We ran r²SCAN on Zr3TiCu2 (P4/mmm) and found that its colour parameter L* is 79, its redness (a*) is 2, its yellowness (b*) is 6 and its CIELAB chroma C* is 7.
When BaNiP (P21/c, monoclinic) is calculated with r²SCAN, the colour parameter L* is 69, the redness (a*) is 7, the yellowness (b*) is 7 and the CIELAB chroma C* is 10.
When SrMnAs2 (P4/nmm, tetragonal) is calculated with r²SCAN, the colour parameter L* is 63, the redness (a*) is 0.00, the yellowness (b*) is 0.00 and the CIELAB chroma C* is 0.00.
When LaIrGeO (P4/nmm, tetragonal) is calculated with r²SCAN, the colour parameter L* is 73, the redness (a*) is 0.00, the yellowness (b*) is 7 and the CIELAB chroma C* is 7.
When Ba3Rh4Si16 (I4/mmm, tetragonal) is calculated with r²SCAN, the colour parameter L* is 76, the redness (a*) is 3, the yellowness (b*) is 1 and the CIELAB chroma C* is 3.
When CuIn (P6/mmm, hexagonal) is calculated with r²SCAN, the colour parameter L* is 87, the redness (a*) is 1, the yellowness (b*) is -3 and the CIELAB chroma C* is 3.
When Zr3AgN (Pm-3m) is calculated with r²SCAN, the colour parameter L* is 76, the redness (a*) is -3, the yellowness (b*) is -2 and the CIELAB chroma C* is 4.
We ran r²SCAN on Hf4SnGeN2 (P-6m2) and found that its colour parameter L* is 78, its redness (a*) is -1, its yellowness (b*) is -3 and its CIELAB chroma C* is 3.
When AgBiSnSe4 (Imma, orthorhombic) is calculated with r2SCAN+rVV10, the colour parameter L* is 66, the redness (a*) is -2, the yellowness (b*) is -6 and the CIELAB chroma C* is 6.
We ran r²SCAN on TiVMnFe (P4mm) and found that its colour parameter L* is 76, its redness (a*) is 0.00, its yellowness (b*) is 0.00 and its CIELAB chroma C* is 0.00.
When CaYMg14 (P4/mmm, tetragonal) is calculated with r²SCAN, the colour parameter L* is 91, the redness (a*) is 0.00, the yellowness (b*) is 2 and the CIELAB chroma C* is 2.
When Ag3Ga2Al6 (R-3m, rhombohedral) is calculated with r²SCAN, the colour parameter L* is 94, the redness (a*) is 0.00, the yellowness (b*) is 0.00 and the CIELAB chroma C* is 0.00.
We ran r²SCAN on Ho2RhIn8 (P4/mmm) and found that its colour parameter L* is 84, its redness (a*) is -2, its yellowness (b*) is 1 and its CIELAB chroma C* is 2.
When TiWCr4 (F-43m, cubic) is calculated with r²SCAN, the colour parameter L* is 85, the redness (a*) is -2, the yellowness (b*) is 4 and the CIELAB chroma C* is 5.
When ZrNiCuAl (P63mc, hexagonal) is calculated with r²SCAN, the colour parameter L* is 75, the redness (a*) is -2, the yellowness (b*) is -4 and the CIELAB chroma C* is 4.
When Ti2AsSe6 (C2/m, monoclinic) is calculated with r2SCAN+rVV10, the colour parameter L* is 64, the redness (a*) is 2, the yellowness (b*) is 4 and the CIELAB chroma C* is 5.